Calculated properties

crystal & symmetry & theory & remark & energy relative to the composition-weighted average of YF$_3$ and AlF$_3$ in their Pm-3m forms [meV per atom] \\
\hline
Y$_3$AlF$_{12}$ & Im-3m & GGA-PBE & doubtful: the cell and its end members may not have kept one structure & 52.84 \\
YAlF$_6$ & P4/mmm & MS2 & doubtful: it includes the strain energy of another functional's geometry & 64.26 \\